Calculated properties

formula, system, theory, remark, log10 of the ratio of the uptake rate on Mo(110) to that on Si3N4 at 150 °C, log10 of the ratio of the uptake rate on Mo(110) to that on Si3N4 at 250 °C, log10 of the ratio of the uptake rate on Mo(110) to that on Si3N4 at 350 °C
Mo(110) (bare) against a-Si3N4 terminated by NH2 at 4.3 per nm² and NH at 4.3 per nm², "initial uptake of Mo(CO)6 after the inhibitor C6H6 (100 Pa; a full layer wherever it stays), P_prec = 10 Pa", transition-state theory on rev-vdW-DF2//r²SCAN+rVV10 (no better than guessing on published processes), "this method missed its lab check on sticking probabilities; first steps on ideal surfaces, not a film's selectivity; one patch of a glass that a learned potential made; the slab has a lower form; this approach missed its lab check on selectivity; uptake on Mo(110) is rough", 2.3, 1.6, 1.1